First-principles data

At the an optimally tuned hybrid (PBE-based, with a spin-orbit correction) level, Ba3GeWO8 [R3m] shows an offset of the lowest direct gap above the band gap, calculated with the optimally tuned hybrid of 0.02 eV.
At the an optimally tuned hybrid (PBE-based, with a spin-orbit correction) level, tetragonal BiOI shows an offset of the lowest direct gap above the band gap, calculated with the optimally tuned hybrid of 0.00 eV.
According to an optimally tuned hybrid (PBE-based, with a spin-orbit correction), Rb2CuTaS4 [Fddd] has an offset of the lowest direct gap above the band gap, calculated with the optimally tuned hybrid of 0.19 eV.
At the an optimally tuned hybrid (PBE-based, with a spin-orbit correction) level, SrMg(CO3)2 [R-3] shows an offset of the lowest direct gap above the band gap, calculated with the optimally tuned hybrid of 0.21 eV.
At the an optimally tuned hybrid (PBE-based, with a spin-orbit correction) level, GeSi2O6 [P43212] shows an offset of the lowest direct gap above the band gap, calculated with the optimally tuned hybrid of 0.00 eV.
At the an optimally tuned hybrid (PBE-based, with a spin-orbit correction) level, Bi2CdTiO6 [R3] shows an offset of the lowest direct gap above the band gap, calculated with the optimally tuned hybrid of 0.08 eV.
At the an optimally tuned hybrid (PBE-based, with a spin-orbit correction) level, CsYHgO3 [Cmcm] shows an offset of the lowest direct gap above the band gap, calculated with the optimally tuned hybrid of 0.19 eV.
At the an optimally tuned hybrid (PBE-based, with a spin-orbit correction) level, chalcopyrite LiGaTe2 shows an offset of the lowest direct gap above the band gap, calculated with the optimally tuned hybrid of 0.15 eV.
At the an optimally tuned hybrid (PBE-based, with a spin-orbit correction) level, K4WO4Te [Pm] shows an offset of the lowest direct gap above the band gap, calculated with the optimally tuned hybrid of 0.07 eV.
According to an optimally tuned hybrid (PBE-based), Li7VN4 [I-42m] has an offset of the lowest direct gap above the band gap, calculated with the optimally tuned hybrid of 0.23 eV, a tuned short-range Hartree–Fock exchange fraction of 17.7 % and a Wannier function spread (tuning orbital) of 1.59 Å².
According to an optimally tuned hybrid (PBE-based, with a spin-orbit correction), RbAgBi2Se4 [R-3m] has an offset of the lowest direct gap above the band gap, calculated with the optimally tuned hybrid of 0.46 eV.
According to an optimally tuned hybrid (PBE-based, with a spin-orbit correction), CuZnBS3 [C2221] has an offset of the lowest direct gap above the band gap, calculated with the optimally tuned hybrid of 0.41 eV.
At the an optimally tuned hybrid (PBE-based, with a spin-orbit correction) level, BiSb3O8 [C2] shows an offset of the lowest direct gap above the band gap, calculated with the optimally tuned hybrid of 0.12 eV.
According to an optimally tuned hybrid (PBE-based), LiBPO4F [Cc] has an offset of the lowest direct gap above the band gap, calculated with the optimally tuned hybrid of 0.15 eV, a tuned short-range Hartree–Fock exchange fraction of 40.3 % and a Wannier function spread (tuning orbital) of 1.05 Å².
At the an optimally tuned hybrid (PBE-based, with a spin-orbit correction) level, TlBaPO4 [Pnma] shows an offset of the lowest direct gap above the band gap, calculated with the optimally tuned hybrid of 0.10 eV.
At the an optimally tuned hybrid (PBE-based) level, BeCO3 [Pma2] shows an offset of the lowest direct gap above the band gap, calculated with the optimally tuned hybrid of 0.23 eV, a tuned short-range Hartree–Fock exchange fraction of 38.1 % and a Wannier function spread (tuning orbital) of 0.83 Å².
According to an optimally tuned hybrid (PBE-based), NaAlSiS4 [I-4] has an offset of the lowest direct gap above the band gap, calculated with the optimally tuned hybrid of 0.04 eV, a tuned short-range Hartree–Fock exchange fraction of 36.9 % and a Wannier function spread (tuning orbital) of 1.89 Å².
At the an optimally tuned hybrid (PBE-based, with a spin-orbit correction) level, KIn(CN2)2 [C2/m] shows an offset of the lowest direct gap above the band gap, calculated with the optimally tuned hybrid of 0.17 eV.
At the an optimally tuned hybrid (PBE-based) level, NaSi2O4(OH)·H2O [Fdd2] shows an offset of the lowest direct gap above the band gap, calculated with the optimally tuned hybrid of 0.02 eV, a tuned short-range Hartree–Fock exchange fraction of 36.5 % and a Wannier function spread (tuning orbital) of 1.36 Å².
According to an optimally tuned hybrid (PBE-based, with a spin-orbit correction), RhTeI [C2/m] has an offset of the lowest direct gap above the band gap, calculated with the optimally tuned hybrid of 0.31 eV.
According to an optimally tuned hybrid (PBE-based, with a spin-orbit correction), Sb2SeS2 [P21] has an offset of the lowest direct gap above the band gap, calculated with the optimally tuned hybrid of 0.00 eV.
According to an optimally tuned hybrid (PBE-based), KSc(SO4)2 [P-3] has an offset of the lowest direct gap above the band gap, calculated with the optimally tuned hybrid of 0.06 eV, a tuned short-range Hartree–Fock exchange fraction of 40.8 % and a Wannier function spread (tuning orbital) of 3.06 Å².
At the an optimally tuned hybrid (PBE-based, with a spin-orbit correction) level, PbMgB2O5 [P-1] shows an offset of the lowest direct gap above the band gap, calculated with the optimally tuned hybrid of 0.05 eV.
At the an optimally tuned hybrid (PBE-based, with a spin-orbit correction) level, HgMoO4 [C2/c] shows an offset of the lowest direct gap above the band gap, calculated with the optimally tuned hybrid of 0.27 eV.
According to an optimally tuned hybrid (PBE-based, with a spin-orbit correction), BaAlH5 [Pna21] has an offset of the lowest direct gap above the band gap, calculated with the optimally tuned hybrid of 0.15 eV.
According to an optimally tuned hybrid (PBE-based), calcite CaCO3 has an offset of the lowest direct gap above the band gap, calculated with the optimally tuned hybrid of 0.26 eV, a tuned short-range Hartree–Fock exchange fraction of 36.4 % and a Wannier function spread (tuning orbital) of 1.61 Å².
According to an optimally tuned hybrid (PBE-based, with a spin-orbit correction), Lu2MgSe4 [Fd-3m] has an offset of the lowest direct gap above the band gap, calculated with the optimally tuned hybrid of 0.00 eV.
According to an optimally tuned hybrid (PBE-based, with a spin-orbit correction), LuOCl [Pmmn] has an offset of the lowest direct gap above the band gap, calculated with the optimally tuned hybrid of 0.00 eV.
According to an optimally tuned hybrid (PBE-based, with a spin-orbit correction), CdAlGeN3 [Cc] has an offset of the lowest direct gap above the band gap, calculated with the optimally tuned hybrid of 0.41 eV.
According to an optimally tuned hybrid (PBE-based), MgBe2H6 [C2] has an offset of the lowest direct gap above the band gap, calculated with the optimally tuned hybrid of 0.42 eV, a tuned short-range Hartree–Fock exchange fraction of 49.2 % and a Wannier function spread (tuning orbital) of 1.10 Å².
At the an optimally tuned hybrid (PBE-based, with a spin-orbit correction) level, chalcopyrite ZnSiP2 [I-42d] shows an offset of the lowest direct gap above the band gap, calculated with the optimally tuned hybrid of 0.00 eV.
At the an optimally tuned hybrid (PBE-based, with a spin-orbit correction) level, Sc2Hf5O13 [P1] shows an offset of the lowest direct gap above the band gap, calculated with the optimally tuned hybrid of 0.12 eV.